Computed values

When a Ga atom (neighbours O at 1.90, 1.91, 1.95, 2.06 and 2.15 Å; nearest metal In at 3.11 Å; 2.55 Å from the defect) at interstitial H (charge +1; as a hydroxyl; nearest metals Zn at 2.5 Å, Ga at 2.6 Å, Zn at 2.6 Å, In at 2.6 Å and In at 2.8 Å) in low-density a-InGaZnO4 model with ρ = 4.75 g·cm⁻³ is calculated with r²SCAN (remark: such values missed their lab check; a learned potential made the glass), the C_Q(⁷¹Ga) is 15.3 MHz and the η_Q is 0.28.